Computed values

Crystal, Symmetry, System, Functional, Calculated energy gap [eV], measured
zinc blende AlP, No. 216, "under uniaxial strain of +2% in the [111] direction, other dimensions fixed", r²SCAN, 1.89, unstrained AlP (F-43m): band gap = 2.45 eV (300 K)
L21 AlRu2Nb, -, at 12 GPa, GGA-PBEsol, 0.00, -
double perovskite MoZnBa2O6, -, -, GGA-PBEsol, 2.20, -
CdCl2-type CdBr2, R-3m, "+2.4% biaxial strain in the (0001) plane, other dimensions held", LDA, 2.31, unstrained CdBr2 (R-3m): band gap = 4.47 eV
TaKO3, No. 221, "(001) biaxial strain, ε = +0.75%", GGA-PBEsol, 2.04, "unstrained TaKO3 (perovskite, Pm-3m): band gap = 3.5 eV (approximate)"
Li3Au, Fm-3m, -1.5% uniaxial strain along [001], LDA, 0.00, -
SnSi3, P-4m2, -2.4% uniaxial strain along [100], HSE06, 0.50, -
Ca2PI, No. 166, "(11-20) biaxial strain, ε = -2.4%", mBJ, 2.05, -